Calculated properties

SrGe3 (space group I4/mmm) / r2SCAN+rVV10 / density ρ: 5.66 g/cc / formation energy with respect to competing phases: 128 meV atom⁻¹ / cohesive energy: 3.85 eV per atom / total DOS at the Fermi energy: 0.37 per eV per atom
rock-salt lead polonide / optB86b-vdW / density ρ: 9.47 g/cc / formation energy with respect to competing phases: -117 meV atom⁻¹ [expt.: density 9.6 g/cm³ (halite)]
Pt2PdNdB (space group P4mm) / DFT (r2SCAN) / density ρ: 13.30 g/cc / formation energy with respect to competing phases: 16 meV atom⁻¹ / total DOS at the Fermi energy: 0.14 per eV per atom
Sc3NiSi2 (space group Pnma) / DFT (r2SCAN) / density ρ: 3.83 g/cc / formation energy with respect to competing phases: 27 meV atom⁻¹ / cohesive energy: 5.14 eV per atom / total DOS at the Fermi energy: 0.51 per eV per atom
InGeTe2 (space group R-3m) / DFT (r2SCAN) / density ρ: 6.48 g/cc / formation energy with respect to competing phases: 124 meV atom⁻¹ / cohesive energy: 2.89 eV per atom / total DOS at the Fermi energy: 0.39 per eV per atom
lead tetrabromide (space group P21/c) / r2SCAN+rVV10 / density ρ: 4.92 g/cc / formation energy with respect to competing phases: 142 meV atom⁻¹ / cohesive energy: 2.30 eV per atom
Sc4TaN5 (space group C2/m) / r2SCAN+rVV10 / density ρ: 6.50 g/cc / formation energy with respect to competing phases: 23 meV atom⁻¹ / cohesive energy: 7.04 eV per atom / total DOS at the Fermi energy: 0.19 per eV per atom
ScVSi (space group Pmmn) / r2SCAN+rVV10 / density ρ: 4.18 g/cc / formation energy with respect to competing phases: 5 meV atom⁻¹ / cohesive energy: 5.35 eV per atom / total DOS at the Fermi energy: 0.51 per eV per atom
Bi7Pd2Ba3 (space group Cmmm) / r2SCAN+rVV10 / density ρ: 9.15 g/cc / formation energy with respect to competing phases: 42 meV atom⁻¹ / cohesive energy: 3.46 eV per atom / total DOS at the Fermi energy: 0.57 per eV per atom
MgGeO3 (space group R3c) / DFT (r2SCAN) / density ρ: 5.09 g/cc / formation energy with respect to competing phases: 79 meV atom⁻¹ / cohesive energy: 5.09 eV per atom [expt.: MgGeO3 (ilmenite, R-3): density 4.97 g/cm³]
LaNiGa2 (space group Cmmm) / DFT (r2SCAN) / density ρ: 7.09 g/cc / formation energy with respect to competing phases: -7 meV atom⁻¹ / cohesive energy: 4.24 eV per atom / total DOS at the Fermi energy: 0.64 per eV per atom
TlSc2P (space group R-3m) / r2SCAN+rVV10 / density ρ: 6.21 g/cc / formation energy with respect to competing phases: 0 meV atom⁻¹ / cohesive energy: 4.62 eV per atom / total DOS at the Fermi energy: 0.51 per eV per atom
double perovskite OsInSr2O6 / DFT (r2SCAN) / density ρ: 7.29 g/cc / formation energy with respect to competing phases: -34 meV atom⁻¹ / cohesive energy: 5.35 eV per atom
BeGeAsP (space group Cc) / DFT (r2SCAN) / density ρ: 4.19 g/cc / formation energy with respect to competing phases: 3 meV atom⁻¹ / cohesive energy: 3.77 eV per atom
Mn3As (space group Cmcm) / DFT (r2SCAN) / density ρ: 6.70 g/cc / formation energy with respect to competing phases: -3 meV atom⁻¹ / cohesive energy: 3.41 eV per atom / total DOS at the Fermi energy: 0.35 per eV per atom
K4Na2Si6O15 (space group C2/c) / DFT (r2SCAN) / density ρ: 2.50 g/cc / formation energy with respect to competing phases: 4 meV atom⁻¹ / cohesive energy: 5.56 eV per atom
Bi2In5Te (space group I4/mcm) / r2SCAN+rVV10 / density ρ: 8.15 g/cc / formation energy with respect to competing phases: 79 meV atom⁻¹ / cohesive energy: 2.65 eV per atom / total DOS at the Fermi energy: 0.48 per eV per atom
AlMoSi (space group P3212) / DFT (r2SCAN) / density ρ: 5.91 g/cc / formation energy with respect to competing phases: 15 meV atom⁻¹ / cohesive energy: 5.03 eV per atom / total DOS at the Fermi energy: 0.55 per eV per atom
Fe7Si4O16 (space group P-1) / r2SCAN+U / density ρ: 4.21 g/cc / formation energy with respect to competing phases: 43 meV atom⁻¹ / total DOS at the Fermi energy: 0.31 per eV per atom
PbGe3Te4 (space group Pm-3m) / r2SCAN+rVV10 / density ρ: 6.82 g/cc / formation energy with respect to competing phases: 99 meV atom⁻¹ / cohesive energy: 3.24 eV per atom
SnLu4N3 (space group P63/mmc) / DFT (r2SCAN) / density ρ: 11.14 g/cc / formation energy with respect to competing phases: 20 meV atom⁻¹ / cohesive energy: 6.07 eV per atom / total DOS at the Fermi energy: 0.14 per eV per atom
SrNi3 (space group P63/mmc) / DFT (r2SCAN) / density ρ: 6.05 g/cc / formation energy with respect to competing phases: 25 meV atom⁻¹ / cohesive energy: 3.93 eV per atom / total DOS at the Fermi energy: 0.93 per eV per atom
cadmium indium selenide (space group I-42m) / DFT (r2SCAN) / density ρ: 5.35 g/cc / formation energy with respect to competing phases: -24 meV atom⁻¹ / cohesive energy: 3.02 eV per atom [expt.: CdIn2Se4 (tetragonal pseudocubic, P-42m): density 5.54 g/cm³]
Y3C (space group Immm) / optB86b-vdW / density ρ: 4.65 g/cc / formation energy with respect to competing phases: 57 meV atom⁻¹ / total DOS at the Fermi energy: 1.38 per eV per atom